| formula | space group | case | functional | remark | result |
|---|---|---|---|---|---|
| Cd3Hg3Se2Te4 | P1 | I substituting for Se (site 1 of 2), 1 in 4 | r²SCAN | - | substitution energy 0.56 eV |
| YNi2B2C | I4/mmm | - | DFT-LDA | - | electronic density of states near the Fermi level (within about 0.4 eV) 0.393 states/eV per atom |
| Cs2NaScF6 | P4/mmm | - | PET-MAD-S 1.6 (machine-learned potential) | - | cell volume per atom 17.4 Å³ per atom |
| KSb | P21/c | (010) face, 7.1-Å-thick slab | PBE+D3 | - | IP 3.13 eV |
| fully lithiated graphite (LiC6) | - | N_{i}[0] center, supercell size: 42 atoms | r²SCAN | doubtful | electronic density of states near the Fermi level (within about 0.4 eV) 0.167 states/eV per atom |
| In2Al2AsSb3 | Amm2 | - | GGA-PBEsol | - | mass per unit volume 4.977 g/cc; mean distance to the closest neighbouring atom 2.629 angstrom; a-axis lattice constant 4.390 angstrom; lattice parameter b 8.843 angstrom; cell length c 12.44 angstrom; average distance from Al to its 4 nearest neighbors 2.638 angstrom |
| TaNb3N4 | P-6m2 | O substituting for N (next to 6 Nb), 25% O | GGA-PBEsol | - | electronic density of states near the Fermi level (within about 0.4 eV) 0.376 states/eV per atom |
| PdAg2 | C2/m | (100) face, 8.5-Å-thick slab | GGA-PBEsol | - | mean distance to the closest neighbouring atom 2.744 angstrom; separation of the film's two opposite outermost atomic planes 6.999 angstrom; min. internuclear distance 2.717 angstrom |
| K4ZnPAs | R3m | (11-20) face, 14.1-Å-thick slab | GGA-PBEsol | - | electron affinity χ 2.39 eV |
| A15 Mo3Si | Pm-3n | As substituting for Si, 1 in 8 | GGA-PBE | - | substitution energy 1.18 eV |
| Ge3Si2C | P3m1 | Si_{C}[0] center, pure-element reservoirs, 24-atom supercell | LAK | doubtful: it includes the strain energy of another functional's geometry | ΔEf -2.12 eV |
| TiSiO4 | P321 | N_{O} center (next to 1 Si and 1 Ti), doped with 12.5% nitrogen | PBE0 | - | calculated widest DOS gap near the Fermi level EF 3.396 eV; calculated HOMO-LUMO energy gap ΔEHL 0.000 eV; total magnetization of the cell 1 μ_B; largest local magnetic moment (spin contribution) 0.622 μ_B |
| W3S4Se2 | Cm | sheet, 1 layer | PBE+D3(BJ) | - | mean distance to the closest neighbouring atom 2.436 angstrom; thickness t measured between outermost atomic centres 3.322 angstrom; a-axis lattice constant 3.201 angstrom; lattice parameter b 16.61 angstrom |
| PbBr2 | Cmce | sheet, 4 layers | HSE | - | IP 7.48 eV |
| TiNi4As2 | P42/mnm | - | GGA-PBEsol | - | electronic density of states near the Fermi level (within about 0.4 eV) 0.802 states/eV per atom |
| face-centered cubic Au | - | - | AM05 | - | electronic density of states near the Fermi level (within about 0.4 eV) 0.323 states/eV per atom |
| AlIn3NSb3 | R3m | In_{Al}[0] center, +1.2% biaxial epitaxial strain on (0001) (ordered-phase indexing), 32-atom simulation cell | GGA-PBEsol | - | max. displacement of host atoms 0.272 angstrom |
| Hf3ZrN4 | R-3m | (11-20) face, 8.0-Å-thick slab | GGA-PBEsol | - | surface energy per unit area 3.03 J/m2 |
| Si8Ge3C5 | I-4m2 | - | GGA-PBEsol | - | electronic density of states near the Fermi level (within about 0.4 eV) 0.168 states/eV per atom |
| ZrHfO4 | P-4m2 | Ta_{Hf} center, 1/4 substitution | BLYP | doubtful: the moment doesn't fit the electron count, so bands are partly filled on this k-mesh | total magnetization of the cell 0.787 μ_B; largest local magnetic moment (spin contribution) 0.283 μ_B |
| PbSbO2Br | I4mm | - | RPBE | - | cell volume per atom 22.2 Å³ per atom |
| Ta4NbMoC6 | Cm | - | GGA-PBEsol | - | electronic density of states near the Fermi level (within about 0.4 eV) 0.344 states/eV per atom |
| Ga2SbP | P-4m2 | - | PBE+D3 | - | calculated band gap 0.00 eV |
| CoPdGe2 | Pmn21 | - | PET-OMat-S (machine-learned potential) | - | ΔEf -0.28 eV per atom |